First-principles data

| Formula | System | Theory | Remark | Result |
|---|---|---|---|---|
| amorphous indium gallium zinc oxide with an atomic ratio of In:Ga:Zn = 1:1:4 | Zn atom (bonded to 4 O; 3.82 Å from the defect) at an O vacancy with one H 3.8 Å away (charge -1; as H on metal; the missing O was bonded to 1 In, 1 Ga and 2 Zn; the metals nearest to the vacant site are Zn at 1.6 Å, In at 1.6 Å, Zn at 2.1 Å, Zn at 2.4 Å and Ga at 2.9 Å) | r2SCAN | not checked against measurements; a learned potential made the glass; it may ionize in a larger cell; metals trap two of the electrons, and in HSE06 such forms are almost never as stable as charge +1; without the cell's charged background, about 0.2 eV higher per unit of positive charge; with the core hole its sign may differ | initial-state ΔBE(Zn 1s) vs. the Zn mean in the defect-free film -0.17 eV; Zn 1s BE shift (initial state only, same atom, defective minus pristine) 0.02 eV |
| InGaZnO4 in the amorphous phase | Zn atom (bonded to 4 O; 2.45 Å from the defect) at an O vacancy (charge +2; the missing O was bonded to 1 In, 1 Ga and 2 Zn; nearest metals Zn at 1.9 Å, Ga at 2.0 Å, Zn at 2.4 Å, In at 2.5 Å and Ga at 3.2 Å) | r2SCAN | not checked against measurements; a learned potential made the glass; without the cell's charged background, about 0.2 eV higher per unit of positive charge; with the core hole its sign may differ | initial-state ΔBE(Zn 1s) vs. the Zn mean in the defect-free film 0.06 eV; Zn 1s BE shift (initial state only, same atom, defective minus pristine) -0.06 eV |
| amorphous Ga-Zn oxide (Ga:Zn = 1:5) | Zn atom (bonded to 4 O; 3.76 Å from the defect) at an O vacancy with one H 2.6 Å away (charge -1; as H on metal; the missing O was bonded to 1 Ga and 2 Zn; the metals nearest to the vacant site are Zn at 1.4 Å, Zn at 1.5 Å, Zn at 1.8 Å, Ga at 2.5 Å and Zn at 2.9 Å) | r2SCAN | not checked against measurements; a learned potential made the glass; it may ionize in a larger cell; metals trap two of the electrons, and in HSE06 such forms are almost never as stable as charge +1; without the cell's charged background, about 0.2 eV higher per unit of positive charge; with the core hole its sign may differ | initial-state ΔBE(Zn 1s) vs. the Zn mean in the defect-free film 0.05 eV; Zn 1s BE shift (initial state only, same atom, defective minus pristine) 0.27 eV |
| amorphous indium gallium zinc oxide with an atomic ratio of In:Ga:Zn = 2:1:3 | Zn atom (bonded to 4 O; 3.82 Å from the defect) at an O vacancy (charge +2; the missing O was bonded to 2 In and 1 Zn; nearest metals Zn at 2.1 Å, In at 2.4 Å, In at 2.8 Å, Zn at 3.1 Å and Zn at 3.1 Å) | r2SCAN | not checked against measurements; a learned potential made the glass; includes a lasting rearrangement of the glass; without the cell's charged background, about 0.2 eV higher per unit of positive charge; with the core hole its sign may differ | initial-state ΔBE(Zn 1s) vs. the Zn mean in the defect-free film -0.11 eV; Zn 1s BE shift (initial state only, same atom, defective minus pristine) -0.16 eV |
| amorphous In-Zn oxide (In:Zn = 1:3) | Zn atom (bonded to 5 O; to 4 O without the defect; 3.38 Å from the defect) at interstitial H (charge -1; as H on metal; nearest metals Zn at 1.7 Å, In at 1.9 Å, Zn at 2.2 Å, In at 2.5 Å and Zn at 2.9 Å) | r2SCAN | not checked against measurements; a learned potential made the glass; usually not the lowest form at this charge; without the cell's charged background, about 0.2 eV higher per unit of positive charge; with the core hole its sign may differ | initial-state ΔBE(Zn 1s) vs. the Zn mean in the defect-free film -0.32 eV; Zn 1s BE shift (initial state only, same atom, defective minus pristine) -0.01 eV |
| amorphous indium gallium zinc oxide with an atomic ratio of In:Ga:Zn = 3:1:1 | Zn atom (bonded to 4 O; to 3 O without the defect; 3.40 Å from the defect) at an O vacancy holding one H (charge +1; as H on metal; the missing O was bonded to 2 In and 2 Zn; nearest metals Zn at 1.5 Å, In at 2.2 Å, In at 2.3 Å, Zn at 2.3 Å and Zn at 3.4 Å) | r2SCAN | not checked against measurements; a learned potential made the glass; without the cell's charged background, about 0.2 eV higher per unit of positive charge; with the core hole its sign may differ | initial-state ΔBE(Zn 1s) vs. the Zn mean in the defect-free film 0.04 eV; Zn 1s BE shift (initial state only, same atom, defective minus pristine) -0.78 eV |
| amorphous In-Zn oxide (In:Zn = 1:1) | Zn atom (bonded to 4 O; 4.00 Å from the defect) at an O vacancy (charge +2; the missing O was bonded to 2 In and 2 Zn; nearest metals In at 2.4 Å, In at 2.7 Å, Zn at 2.7 Å, Zn at 2.7 Å and Zn at 2.7 Å) | r2SCAN | not checked against measurements; a learned potential made the glass; without the cell's charged background, about 0.2 eV higher per unit of positive charge; with the core hole its sign may differ | initial-state ΔBE(Zn 1s) vs. the Zn mean in the defect-free film 0.18 eV; Zn 1s BE shift (initial state only, same atom, defective minus pristine) 0.09 eV |
| amorphous In-Zn-O with In:Zn = 1:5 | Zn atom (bonded to 4 O; 2.49 Å from the defect) at interstitial H (charge -1; as a hydroxyl; nearest metals Zn at 2.5 Å, Zn at 2.5 Å, Zn at 2.5 Å, Zn at 2.6 Å and Zn at 3.1 Å) | r2SCAN | not checked against measurements; a learned potential made the glass; it may ionize in a larger cell; metals trap two of the electrons, and in HSE06 such forms are almost never as stable as charge +1; without the cell's charged background, about 0.2 eV higher per unit of positive charge; with the core hole its sign may differ | initial-state ΔBE(Zn 1s) vs. the Zn mean in the defect-free film -0.26 eV; Zn 1s BE shift (initial state only, same atom, defective minus pristine) 0.15 eV |
| amorphous In-Ga-Zn oxide (In:Ga:Zn = 2:1:2) | Zn atom (bonded to 4 O; 3.90 Å from the defect) at an O vacancy (charge 0; the missing O was bonded to 2 In and 1 Zn; nearest metals In at 1.9 Å, Zn at 2.3 Å, Zn at 2.6 Å, In at 2.7 Å and Zn at 3.2 Å) | r2SCAN | not checked against measurements; a learned potential made the glass; it may ionize in a larger cell; with the core hole its sign may differ | initial-state ΔBE(Zn 1s) vs. the Zn mean in the defect-free film -0.32 eV; Zn 1s BE shift (initial state only, same atom, defective minus pristine) -0.34 eV |
| amorphous In-Zn oxide (In:Zn = 1:2) | Zn atom (bonded to 4 O; 3.53 Å from the defect) at interstitial H (charge -1; as H on metal; nearest metals Zn at 1.8 Å, In at 2.0 Å, Zn at 2.8 Å, Zn at 3.0 Å and In at 3.0 Å) | r2SCAN | not checked against measurements; a learned potential made the glass; usually not the lowest form at this charge; without the cell's charged background, about 0.2 eV higher per unit of positive charge; with the core hole its sign may differ | initial-state ΔBE(Zn 1s) vs. the Zn mean in the defect-free film 0.11 eV; Zn 1s BE shift (initial state only, same atom, defective minus pristine) -0.05 eV |
| amorphous In-Ga-Zn oxide (In:Ga:Zn = 1:3:2) | Zn atom (neighbours O at 1.94, 1.94, 1.99 and 2.15 Å; nearest metal Ga at 2.98 Å), defect-free, quenched sample 8 | r2SCAN | not checked against measurements; a learned potential made the glass | initial-state ΔBE(Zn 1s) vs. the Zn mean in the defect-free film 0.14 eV |
| amorphous Ga-Zn oxide (Ga:Zn = 1:2) | Zn atom (bonded to 4 O; 2.82 Å from the defect) at interstitial H (charge +1; as a hydroxyl; nearest metals Ga at 2.5 Å, Zn at 2.5 Å, Zn at 2.8 Å, Ga at 3.0 Å and Zn at 3.3 Å) | r2SCAN | not checked against measurements; a learned potential made the glass; includes a lasting rearrangement of the glass; without the cell's charged background, about 0.2 eV higher per unit of positive charge; with the core hole its sign may differ | initial-state ΔBE(Zn 1s) vs. the Zn mean in the defect-free film -0.37 eV; Zn 1s BE shift (initial state only, same atom, defective minus pristine) 0.23 eV |
| amorphous In-Zn-O with In:Zn = 2:1 | Zn atom (bonded to 5 O; to 4 O without the defect; 2.64 Å from the defect) at interstitial H (charge -1; as a hydroxyl; nearest metals Zn at 2.4 Å, In at 2.5 Å, Zn at 2.6 Å, In at 2.8 Å and In at 3.1 Å) | r2SCAN | not checked against measurements; a learned potential made the glass; metals trap two of the electrons, and in HSE06 such forms are almost never as stable as charge +1; includes a lasting rearrangement of the glass; without the cell's charged background, about 0.2 eV higher per unit of positive charge; with the core hole its sign may differ | initial-state ΔBE(Zn 1s) vs. the Zn mean in the defect-free film 0.05 eV; Zn 1s BE shift (initial state only, same atom, defective minus pristine) -0.19 eV |
| amorphous In-Zn-O with In:Zn = 5:1 | Zn atom (neighbours O at 1.91, 1.93, 1.96 and 2.15 Å; nearest metal Zn at 3.05 Å), quenched sample no. 6, free of defects | r2SCAN | not checked against measurements; a learned potential made the glass | initial-state ΔBE(Zn 1s) vs. the Zn mean in the defect-free film -0.20 eV |
| amorphous In-Ga-Zn oxide (In:Ga:Zn = 1:3:6) | Zn atom (bonded to 5 O; to 4 O without the defect; 3.98 Å from the defect) at interstitial H (charge -1; as a hydroxyl; nearest metals Zn at 2.6 Å, Zn at 2.6 Å, Zn at 2.6 Å, Ga at 2.7 Å and Zn at 2.7 Å) | r2SCAN | not checked against measurements; a learned potential made the glass; metals trap two of the electrons, and in HSE06 such forms are almost never as stable as charge +1; includes a lasting rearrangement of the glass; without the cell's charged background, about 0.2 eV higher per unit of positive charge; with the core hole its sign may differ | initial-state ΔBE(Zn 1s) vs. the Zn mean in the defect-free film -0.19 eV; Zn 1s BE shift (initial state only, same atom, defective minus pristine) -0.51 eV |
| amorphous Ga-Zn oxide (Ga:Zn = 1:1) | Zn atom (bonded to 4 O; 3.20 Å from the defect) at an O vacancy with one H 2.2 Å away (charge -1; as H on metal; the missing O was bonded to 2 Ga and 2 Zn; the metals nearest to the vacant site are Ga at 1.4 Å, Ga at 1.6 Å, Zn at 2.1 Å, Zn at 2.6 Å and Zn at 2.7 Å) | r2SCAN | not checked against measurements; a learned potential made the glass; metals trap two of the electrons; without the cell's charged background, about 0.2 eV higher per unit of positive charge; with the core hole its sign may differ | initial-state ΔBE(Zn 1s) vs. the Zn mean in the defect-free film -0.53 eV; Zn 1s BE shift (initial state only, same atom, defective minus pristine) 0.21 eV |
| amorphous Ga-Zn-O with Ga:Zn = 2:1 | Zn atom (bonded to 4 O; 3.96 Å from the defect) at an O vacancy (charge 0; the missing O was bonded to 3 Ga; nearest metals Ga at 1.4 Å, Ga at 1.9 Å, Ga at 2.7 Å, Zn at 3.2 Å and Ga at 3.5 Å) | r2SCAN | not checked against measurements; a learned potential made the glass; with the core hole its sign may differ | initial-state ΔBE(Zn 1s) vs. the Zn mean in the defect-free film -0.52 eV; Zn 1s BE shift (initial state only, same atom, defective minus pristine) -0.31 eV |
| amorphous indium gallium zinc oxide with an atomic ratio of In:Ga:Zn = 5:1:3 | Zn atom (bonded to 5 O; 2.30 Å from the defect) at interstitial H (charge -1; as a hydroxyl; nearest metals Zn at 2.3 Å, In at 2.6 Å, Ga at 2.8 Å, In at 2.9 Å and Zn at 3.0 Å) | r2SCAN | not checked against measurements; a learned potential made the glass; it may ionize in a larger cell; metals trap two of the electrons, and in HSE06 such forms are almost never as stable as charge +1; without the cell's charged background, about 0.2 eV higher per unit of positive charge; with the core hole its sign may differ | initial-state ΔBE(Zn 1s) vs. the Zn mean in the defect-free film -0.25 eV; Zn 1s BE shift (initial state only, same atom, defective minus pristine) -0.13 eV |
| amorphous indium gallium zinc oxide with an atomic ratio of In:Ga:Zn = 5:1:6 | Zn atom (bonded to 3 O; to 4 O without the defect; 1.52 Å from the defect) at an O vacancy (charge 0; the missing O was bonded to 4 Zn; nearest metals Zn at 1.5 Å, Zn at 1.6 Å, Zn at 1.7 Å, Zn at 2.9 Å and Zn at 3.2 Å) | r2SCAN | not checked against measurements; a learned potential made the glass; with the core hole its sign may differ | initial-state ΔBE(Zn 1s) vs. the Zn mean in the defect-free film 0.62 eV; Zn 1s BE shift (initial state only, same atom, defective minus pristine) 0.69 eV |
| amorphous In-Ga-Zn oxide (In:Ga:Zn = 3:2:1) | Zn atom (bonded to 5 O; 2.35 Å from the defect) at interstitial H (charge -1; as a hydroxyl; nearest metals Zn at 2.2 Å, Zn at 2.4 Å, Zn at 2.5 Å, In at 3.0 Å and In at 3.1 Å) | r2SCAN | not checked against measurements; a learned potential made the glass; the structure isn't a minimum in HSE06; it may ionize in a larger cell; metals trap two of the electrons, and in HSE06 such forms are almost never as stable as charge +1; without the cell's charged background, about 0.2 eV higher per unit of positive charge; with the core hole its sign may differ | initial-state ΔBE(Zn 1s) vs. the Zn mean in the defect-free film -0.04 eV; Zn 1s BE shift (initial state only, same atom, defective minus pristine) -0.05 eV |
| amorphous indium gallium zinc oxide with an atomic ratio of In:Ga:Zn = 2:3:1 | Zn atom (bonded to 5 O; 3.20 Å from the defect) at interstitial H (charge -1; as a hydroxyl; nearest metals Zn at 2.3 Å, Ga at 2.5 Å, In at 2.7 Å, In at 3.0 Å and Ga at 3.1 Å) | r2SCAN | not checked against measurements; a learned potential made the glass; it may ionize in a larger cell; metals trap two of the electrons, and in HSE06 such forms are almost never as stable as charge +1; includes a lasting rearrangement of the glass; without the cell's charged background, about 0.2 eV higher per unit of positive charge; with the core hole its sign may differ | initial-state ΔBE(Zn 1s) vs. the Zn mean in the defect-free film -0.04 eV; Zn 1s BE shift (initial state only, same atom, defective minus pristine) -0.09 eV |
| amorphous indium gallium zinc oxide with an atomic ratio of In:Ga:Zn = 10:1:1 | Zn atom (bonded to 4 O; to 5 O without the defect; 2.91 Å from the defect) at an O vacancy holding two H (charge 0; as two H on metals; the missing O was bonded to 2 In and 1 Ga; nearest metals In at 1.8 Å, In at 2.1 Å, Ga at 2.9 Å, In at 3.2 Å and In at 3.5 Å) | r2SCAN | not checked against measurements; a learned potential made the glass; with the core hole its sign may differ | initial-state ΔBE(Zn 1s) vs. the Zn mean in the defect-free film 0.51 eV; Zn 1s BE shift (initial state only, same atom, defective minus pristine) 0.39 eV |
| amorphous In-Ga-Zn oxide (In:Ga:Zn = 1:4:1) | Zn atom (bonded to 4 O; 3.53 Å from the defect) at interstitial H (charge -1; as H on metal; nearest metals Ga at 1.7 Å, Zn at 1.8 Å, Ga at 2.8 Å, Ga at 3.0 Å and Ga at 3.1 Å) | r2SCAN | not checked against measurements; a learned potential made the glass; usually not the lowest form at this charge; without the cell's charged background, about 0.2 eV higher per unit of positive charge; with the core hole its sign may differ | initial-state ΔBE(Zn 1s) vs. the Zn mean in the defect-free film 0.04 eV; Zn 1s BE shift (initial state only, same atom, defective minus pristine) -0.21 eV |